[r2SCAN meta-GGA] MnMg₃H₇ (P6₃/mmc, hexagonal): effective hole mass parallel to the ab plane = 5.0 m₀, hole mass parallel to the c-axis = 8.7 m₀
[r2SCAN+rVV10] Tl₂Rb₂S₃ (C2/m, monoclinic): effective mass of holes in a direction inclined at 30° to [101] = 0.55 m₀, effective hole mass parallel to b = 1.5 m₀, effective mass of holes in a direction inclined at 11° to [101̄] = 25 m₀
[r2SCAN meta-GGA] Bi₆O₈S (R3̄, rhombohedral): effective hole mass parallel to the ab plane = 2.0 m₀, hole mass parallel to the c-axis = 2.3 m₀
[r2SCAN+rVV10] HgAgTlS₂ (C2/m, monoclinic): effective hole mass parallel to b = 0.31 m₀, effective mass of holes in a direction inclined at 2° to [101̄] = 0.56 m₀, hole effective mass at 22° from the normal to the ab plane = 2.8 m₀
[r2SCAN+rVV10] Zn₂CdSe₃ (Cc, monoclinic): hole effective mass at 18° from the normal to the ab plane = 0.61 m₀, effective mass of holes at 18° to the a-axis = 0.71 m₀, effective hole mass parallel to b = 0.86 m₀
[r2SCAN meta-GGA] NaAlP2O7 (P21/c): hole effective mass mh* at 5° from [001] = 1.9 m₀, effective hole mass parallel to b = 5.6 m₀, hole effective mass at 5 degrees from the direction perpendicular to the bc plane = 13 m₀
[r2SCAN meta-GGA] tetragonal FeLaAsO: effective hole mass parallel to the ab plane = 0.54 m₀, hole mass parallel to the c-axis = 45 m₀
[r2SCAN+rVV10] Rb₂GeCl₅F (I4mm, tetragonal): effective hole mass parallel to the ab plane = 1.1 m₀